DFT results

According to DFT (LDA), rhombohedral GeSi₂N₄ in No. 160 has a computed largest gap near EF of 2.559 eV and a computed energy separation between the highest filled and lowest empty states of 2.559 eV.

At the DFT-PBE level, triclinic ordered In₁.₅Ga₀.₅Se₂.₅S₀.₅ in No. 1 shows an average volume per atom of 25.0 Å³ per atom.

According to HSE03, Sc2Ti2O7 in C2/m has a computed largest gap near EF of 5.057 eV and a computed energy separation between the highest filled and lowest empty states of 5.057 eV.

At the CHGNet 0.3.0 (machine-learned potential) level, a (112̄0)-oriented surface of ferroelectric lithium tantalate in No. 161 (5.1 Å thick) shows a surface formation energy of 0.82 J/m2.

According to MACE-MPA-0 (machine-learned potential), monoclinic BaZrAl₄Si₂Ge₂ in No. 10 has an aggregate shear-wave velocity VS of 2.713 km/s and a θD from elastic constants of 324.9 K.

At the PBE+D3(BJ) level, a two-dimensional structure of monoclinic BiSbSeTe₂ in No. 12 (layer number N = 1) shows a VBM depth below vacuum of 5.09 eV.

According to rev-vdW-DF2, a sheet of Cr2SbBr2I in Pmm2 (2 layers) (remark: doubtful) has a density of electronic states g(E) within roughly 0.2 eV on either side of the Fermi level of 0.581 states/eV per atom.

At the DFT (LDA) level, a (100)-oriented surface of tetragonal FeCoNi in No. 107 (6.1 Å thick) (remark: doubtful: it includes the strain energy of another functional's geometry) shows a surface formation energy of 3.39 J/m2.

At the DFT (LDA) level, a (001)-oriented surface of cubic RhSn in No. 198 (7.6 Å thick) shows a surface formation energy of 1.27 J/m2.

At the DFT (r2SCAN) level, monoclinic Ag₃PtAu₂ in No. 5 shows a density of 14.93 g cm⁻³, a mean nearest-neighbor separation of 2.854 angstrom, an a-axis lattice constant of 4.996 angstrom, a b of 8.646 angstrom, a lattice parameter c of 5.014 angstrom and a conventional unit-cell parameter β of 110.4 degrees.

According to RPBE, monoclinic ordered Sc₀.₅Al₀.₂₅Ga₀.₂₅N in No. 8 (remark: doubtful: it includes the strain energy of another functional's geometry) has a formation energy per atom of -1.03 eV/atom.

At the DFT-PBE level, a (112̄0)-oriented surface of trigonal TaMoCN in No. 156 (8.8 Å thick) shows a surface formation energy of 2.48 J/m2.